Computed values

compound	system	theory	remark	reaction energy with each species adsorbed separately [eV]
reaction Ru(cymene)(chd)* + O* → Ru(cyclo[CH2CHCHCHCHCH])(cymene)* + OH* on Ru(0001)	chd: 1,3-cyclohexadiene, cymene: p-cymene	RPBE//rev-vdW-DF2	this method puts whole depositions too far uphill	-0.54
SiF2(ads) → SiF(ads) + F(ads) on the Mo(110) surface	-	RPBE//rev-vdW-DF2	not checked against measurements	-0.38